Simulation summary

Within HSE06 on r2SCAN geometries, an O atom (bonded to 1 In and 2 Ga; 3.16 Å from the defect) (the lower in coupling of 2 such) at interstitial H (charge +1; as a hydroxyl; nearest metals Ga at 2.5 Å, In at 2.9 Å, In at 2.9 Å, Ga at 3.0 Å and Ga at 3.2 Å) in amorphous In-Ga-O with In:Ga = 1:2 (remark: such values missed their lab check; a learned potential made the glass; the structure isn't a minimum in HSE06; the sign means little, as η is near 1) is found to have a quadrupole coupling C_Q of ¹⁷O of 4.66 MHz.
Within DFT (r2SCAN), an O atom (bonded to 3 In at 2.04 to 2.20 Å) in In2O3 in the amorphous state (defect-free, quenched sample 6) (remark: such values missed their lab check; a learned potential made the glass) is found to have a quadrupole coupling C_Q of ¹⁷O of 4.53 MHz and a field-gradient asymmetry η of 0.80.
Within LAK on r2SCAN geometries, an O atom (bonded to 4 In; 3.07 Å from the defect) at an O vacancy (charge 0; the missing O was bonded to 3 In and 1 Ga; nearest metals In at 1.5 Å, In at 2.4 Å, Ga at 2.5 Å, In at 2.6 Å and In at 2.8 Å) in amorphous In-Ga-O with In:Ga = 3:1 (remark: such values missed their lab check; a learned potential made the glass; it may ionize in a larger cell; includes a lasting rearrangement of the glass) is found to have a quadrupole coupling C_Q of ¹⁷O of 2.56 MHz.
An O atom (bonded to 1 In, 2 Ga and 1 Zn; 3.80 Å from the defect) at interstitial H (charge +1; as a hydroxyl; nearest metals Ga at 2.4 Å, Ga at 2.5 Å, Ga at 2.5 Å, Zn at 2.6 Å and In at 3.1 Å) in amorphous In-Ga-Zn oxide (In:Ga:Zn = 1:3:2) was studied in HSE06 on r2SCAN geometries (remark: such values missed their lab check; a learned potential made the glass), where its quadrupole coupling C_Q of ¹⁷O equals -2.60 MHz.
An O atom (bonded to 2 In and 2 Zn; to 2 In and 1 Zn without the defect; 3.49 Å from the defect) at interstitial H (charge -1; as a hydroxyl; nearest metals Zn at 2.7 Å, In at 2.7 Å, In at 3.1 Å, Zn at 3.2 Å and Ga at 3.3 Å) in amorphous mixed oxide of indium, gallium and zinc in the atomic proportions 1:4:1 was studied in HSE06 on r2SCAN geometries (remark: such values missed their lab check; a learned potential made the glass; metals trap two of the electrons, and in HSE06 such forms are almost never as stable as charge +1), where its quadrupole coupling C_Q of ¹⁷O equals 1.75 MHz.
Within HSE06 on r2SCAN geometries, an O atom (bonded to 4 Zn; 3.30 Å from the defect) at an O vacancy (charge +2; the missing O was bonded to 1 In and 3 Zn; nearest metals Zn at 1.8 Å, In at 2.5 Å, Zn at 2.5 Å, Zn at 2.6 Å and In at 3.3 Å) in amorphous In-Zn oxide (In:Zn = 1:2) (remark: such values missed their lab check; a learned potential made the glass; includes a lasting rearrangement of the glass; the sign means little, as η is near 1) is found to have a quadrupole coupling C_Q of ¹⁷O of 1.90 MHz.
An O atom (bonded to 4 In at 2.15 to 2.32 Å) in amorphous In-Ga oxide (In:Ga = 2:1) (defect-free, quenched sample 8) was studied in HSE06 on r2SCAN geometries (remark: such values missed their lab check; a learned potential made the glass), where its quadrupole coupling C_Q of ¹⁷O equals -3.07 MHz.
An O atom (bonded to 1 In and 3 Zn; 3.42 Å from the defect) at an O vacancy (charge 0; the missing O was bonded to 1 In and 2 Zn; nearest metals Zn at 1.7 Å, In at 1.8 Å, Zn at 2.3 Å, Zn at 3.4 Å and Zn at 3.5 Å) in amorphous In-Zn oxide (In:Zn = 1:1) was studied in DFT (r2SCAN) (remark: such values missed their lab check; a learned potential made the glass; the structure isn't a minimum in HSE06), where its quadrupole coupling C_Q of ¹⁷O equals 2.13 MHz and its field-gradient asymmetry η equals 0.21.
Within LAK on r2SCAN geometries, an O atom (bonded to 1 Ga and 2 Zn; 3.90 Å from the defect) at interstitial H (charge +1; as a hydroxyl; nearest metals Zn at 2.3 Å, Zn at 2.4 Å, Zn at 2.4 Å, Zn at 2.6 Å and Ga at 3.6 Å) in amorphous Ga-Zn oxide (Ga:Zn = 1:1) (remark: such values missed their lab check; a learned potential made the glass) is found to have a quadrupole coupling C_Q of ¹⁷O of 4.40 MHz.
Within LAK on r2SCAN geometries, an O atom (bonded to 1 In and 4 Zn; 2.87 Å from the defect) at interstitial H (charge +1; as a hydroxyl; nearest metals Zn at 2.2 Å, Zn at 2.3 Å, Zn at 2.5 Å, Zn at 2.8 Å and Zn at 2.9 Å) in amorphous In-Zn-O with In:Zn = 1:5 (remark: such values missed their lab check; a learned potential made the glass) is found to have a quadrupole coupling C_Q of ¹⁷O of -2.45 MHz.
An O atom (bonded to 4 Zn at 1.94 to 2.12 Å) in amorphous Ga-Zn-O with Ga:Zn = 1:5 (defect-free, quenched sample 7) was studied in DFT (r2SCAN) (remark: such values missed their lab check; a learned potential made the glass), where its quadrupole coupling C_Q of ¹⁷O equals -2.41 MHz and its field-gradient asymmetry η equals 0.44.
An O atom (bonded to 2 In and 2 Zn; 3.72 Å from the defect) at interstitial H (charge -1; as H on metal; nearest metals Zn at 1.6 Å, Zn at 1.7 Å, Zn at 2.0 Å, Zn at 2.6 Å and Zn at 3.4 Å) in amorphous In-Zn oxide (In:Zn = 1:3) was studied in DFT (r2SCAN) (remark: such values missed their lab check; a learned potential made the glass; usually not the lowest form at this charge; the sign means little, as η is near 1), where its quadrupole coupling C_Q of ¹⁷O equals -2.53 MHz and its field-gradient asymmetry η equals 0.96.
An O atom (bonded to 3 Ga; 2.78 Å from the defect) at an O vacancy holding one H (charge +1; as H on metal; the missing O was bonded to 3 Ga; nearest metals Ga at 1.7 Å, Ga at 1.8 Å, Ga at 2.6 Å, Ga at 3.3 Å and Ga at 3.4 Å) in amorphous Ga-Zn-O with Ga:Zn = 5:1 was studied in HSE06 on r2SCAN geometries (remark: such values missed their lab check; a learned potential made the glass; includes a lasting rearrangement of the glass), where its quadrupole coupling C_Q of ¹⁷O equals 6.22 MHz.
An O atom (bonded to 3 In and 1 Zn; 3.24 Å from the defect) at an O vacancy (charge +2; the missing O was bonded to 2 In and 2 Zn; nearest metals Zn at 2.2 Å, In at 2.2 Å, Zn at 2.6 Å, In at 2.6 Å and Ga at 3.3 Å) in amorphous mixed oxide of indium, gallium and zinc in the atomic proportions 5:1:6 was studied in HSE06 on r2SCAN geometries (remark: such values missed their lab check; a learned potential made the glass), where its quadrupole coupling C_Q of ¹⁷O equals 3.87 MHz.
An O atom (bonded to 1 In and 2 Zn; 3.09 Å from the defect) at interstitial H (charge -1; as H on metal; nearest metals In at 1.8 Å, Ga at 1.9 Å, Zn at 2.5 Å, Zn at 3.2 Å and In at 3.3 Å) in amorphous In-Ga-Zn oxide (In:Ga:Zn = 2:1:3) was studied in DFT (r2SCAN) (remark: such values missed their lab check; a learned potential made the glass; usually not the lowest form at this charge; includes a lasting rearrangement of the glass), where its quadrupole coupling C_Q of ¹⁷O equals 5.27 MHz and its field-gradient asymmetry η equals 0.47.
An O atom (bonded to 2 Ga and 1 Zn; 3.05 Å from the defect) at an O vacancy (charge 0; the missing O was bonded to 3 Ga; nearest metals Ga at 1.4 Å, Ga at 1.6 Å, Ga at 2.0 Å, Zn at 3.4 Å and Ga at 3.5 Å) in amorphous Ga-Zn-O with Ga:Zn = 2:1 was studied in HSE06 on r2SCAN geometries (remark: such values missed their lab check; a learned potential made the glass), where its quadrupole coupling C_Q of ¹⁷O equals 5.56 MHz.
Within HSE06 on r2SCAN geometries, an O atom (bonded to 3 Zn at 1.84 to 1.93 Å) in amorphous mixed oxide of indium, gallium and zinc in the atomic proportions 1:3:6 (defect-free, quenched sample 8) (remark: such values missed their lab check; a learned potential made the glass) is found to have a quadrupole coupling C_Q of ¹⁷O of 3.64 MHz.
An O atom (neighbours Ga at 1.96 Å (which has 4 O), Ga at 1.97 Å (4 O), In at 2.18 Å (5 O), In at 2.38 Å (6 O); 2.25 Å from the defect) at an O vacancy (charge +2; the missing O was bonded to 1 In and 2 Ga; nearest metals Ga at 2.1 Å, In at 2.3 Å, Ga at 3.1 Å, Ga at 3.5 Å and In at 3.6 Å) in amorphous In-Ga-O with In:Ga = 1:5 was studied in HSE06 on r2SCAN geometries (remark: such values missed their lab check; a learned potential made the glass), where its quadrupole coupling C_Q of ¹⁷O equals 3.72 MHz and its field-gradient asymmetry η equals 0.63.
Within HSE06 on r2SCAN geometries, an O atom (bonded to 2 Ga and 1 Zn; 3.76 Å from the defect) at an O vacancy holding one H (charge +1; as H on metal; the missing O was bonded to 2 Ga and 1 Zn; nearest metals Ga at 1.7 Å, Zn at 2.2 Å, Ga at 2.2 Å, Zn at 2.8 Å and Ga at 3.2 Å) in amorphous mixed oxide of indium, gallium and zinc in the atomic proportions 2:3:1 (remark: such values missed their lab check; a learned potential made the glass; includes a lasting rearrangement of the glass) is found to have a quadrupole coupling C_Q of ¹⁷O of 4.16 MHz.
Within DFT (r2SCAN), an O atom (of a hydroxyl; neighbours In at 2.12 Å (which has 6 O), In at 2.12 Å (5 O), In at 2.64 Å (6 O); H at 0.972 Å; 0.97 Å from the defect) at two interstitial H from a split H2 (charge 0; as one H on metal and a hydroxyl; the metals nearest to either H are In at 1.8 Å, Ga at 2.3 Å, In at 2.7 Å, In at 2.7 Å and In at 2.8 Å) in amorphous In-Ga-O with In:Ga = 1:1 (remark: such values missed their lab check; a learned potential made the glass) is found to have a quadrupole coupling C_Q of ¹⁷O of -5.64 MHz and a field-gradient asymmetry η of 0.69.
An O atom (bonded to 3 Ga; 2.73 Å from the defect) at an O vacancy (charge 0; the missing O was bonded to 3 Ga; nearest metals Ga at 1.6 Å, Ga at 1.7 Å, Ga at 1.8 Å, Ga at 3.2 Å and Ga at 3.4 Å) in Ga2O3 in the amorphous state was studied in HSE06 on r2SCAN geometries (remark: such values missed their lab check; a learned potential made the glass), where its quadrupole coupling C_Q of ¹⁷O equals 5.69 MHz.
Within HSE06 on r2SCAN geometries, an O atom (bonded to 2 In and 1 Ga; 3.97 Å from the defect) at an O vacancy (charge +2; the missing O was bonded to 4 In; nearest metals In at 2.2 Å, In at 2.5 Å, In at 2.5 Å, In at 2.6 Å and In at 3.1 Å) in amorphous mixed oxide of indium, gallium and zinc in the atomic proportions 4:1:1 (remark: such values missed their lab check; a learned potential made the glass) is found to have a quadrupole coupling C_Q of ¹⁷O of 5.74 MHz.
An O atom (bonded to 4 In at 2.13 to 2.44 Å) in amorphous In-Zn-O with In:Zn = 5:1 (defect-free, quenched sample 7) was studied in HSE06 on r2SCAN geometries (remark: such values missed their lab check; a learned potential made the glass), where its quadrupole coupling C_Q of ¹⁷O equals 2.27 MHz.
Within LAK on r2SCAN geometries, an O atom (bonded to 1 In and 2 Ga; 2.55 Å from the defect) at an O vacancy with one H 3.5 Å away (charge -1; as H on metal; the missing O was bonded to 3 In and 1 Ga; the metals nearest to the vacant site are In at 1.6 Å, In at 1.8 Å, In at 2.2 Å, Zn at 3.5 Å and Ga at 3.6 Å) in InGaZnO4 in the amorphous state (remark: such values missed their lab check; a learned potential made the glass; metals trap two of the electrons, and in HSE06 such forms are almost never as stable as charge +1; the sign means little, as η is near 1) is found to have a quadrupole coupling C_Q of ¹⁷O of 4.41 MHz.
An O atom (bonded to 1 In and 2 Ga; 2.86 Å from the defect) at an O vacancy (charge +2; the missing O was bonded to 2 In, 1 Ga and 1 Zn; nearest metals Zn at 2.3 Å, In at 2.5 Å, In at 2.7 Å, Ga at 2.9 Å and In at 3.1 Å) in amorphous mixed oxide of indium, gallium and zinc in the atomic proportions 3:1:1 was studied in HSE06 on r2SCAN geometries (remark: such values missed their lab check; a learned potential made the glass), where its quadrupole coupling C_Q of ¹⁷O equals 5.51 MHz.
An O atom (bonded to 3 In and 1 Ga; 3.82 Å from the defect) at an O vacancy holding two H (charge 0; as two H on metals; the missing O was bonded to 1 In and 2 Ga; nearest metals Ga at 2.1 Å, In at 2.1 Å, Ga at 2.4 Å, Ga at 3.2 Å and In at 3.7 Å) in amorphous In-Ga-Zn oxide (In:Ga:Zn = 3:2:1) was studied in DFT (r2SCAN) (remark: such values missed their lab check; a learned potential made the glass), where its quadrupole coupling C_Q of ¹⁷O equals 2.35 MHz and its field-gradient asymmetry η equals 0.78.
Within LAK on r2SCAN geometries, an O atom (bonded to 1 In and 2 Ga; 2.84 Å from the defect) at an O vacancy with one H 3.9 Å away (charge -1; as H on metal; the missing O was bonded to 1 In, 2 Ga and 1 Zn; the metals nearest to the vacant site are Ga at 1.8 Å, In at 2.0 Å, In at 2.2 Å, Zn at 2.5 Å and In at 3.2 Å) in amorphous mixed oxide of indium, gallium and zinc in the atomic proportions 1:2:1 (remark: such values missed their lab check; a learned potential made the glass; the structure isn't a minimum in HSE06; metals trap two of the electrons, and in HSE06 such forms are almost never as stable as charge +1) is found to have a quadrupole coupling C_Q of ¹⁷O of 4.69 MHz.
An O atom (bonded to 2 In, 1 Ga and 1 Zn; 2.86 Å from the defect) at an O vacancy (charge 0; the missing O was bonded to 1 In and 2 Ga; nearest metals Ga at 1.1 Å, Ga at 1.7 Å, In at 2.6 Å, In at 3.0 Å and Zn at 3.3 Å) in amorphous mixed oxide of indium, gallium and zinc in the atomic proportions 2:1:1 was studied in HSE06 on r2SCAN geometries (remark: such values missed their lab check; a learned potential made the glass; the sign means little, as η is near 1), where its quadrupole coupling C_Q of ¹⁷O equals 1.58 MHz.
Within LAK on r2SCAN geometries, an O atom (bonded to 1 In and 3 Zn; 3.42 Å from the defect) at interstitial H (charge -1; as a hydroxyl; nearest metals In at 2.3 Å, Zn at 2.4 Å, In at 2.5 Å, In at 2.7 Å and In at 2.9 Å) in amorphous mixed oxide of indium, gallium and zinc in the atomic proportions 10:1:1 (remark: such values missed their lab check; a learned potential made the glass; it may ionize in a larger cell; metals trap two of the electrons, and in HSE06 such forms are almost never as stable as charge +1; includes a lasting rearrangement of the glass) is found to have a quadrupole coupling C_Q of ¹⁷O of -2.01 MHz.
An O atom (bonded to 3 In and 1 Zn; 3.81 Å from the defect) at interstitial H (charge -1; as H on metal; nearest metals Zn at 1.8 Å, In at 1.9 Å, Zn at 2.3 Å, Zn at 2.9 Å and In at 3.5 Å) in amorphous In-Zn-O with In:Zn = 2:1 was studied in DFT (r2SCAN) (remark: such values missed their lab check; a learned potential made the glass; usually not the lowest form at this charge; the sign means little, as η is near 1), where its quadrupole coupling C_Q of ¹⁷O equals 2.93 MHz and its field-gradient asymmetry η equals 0.94.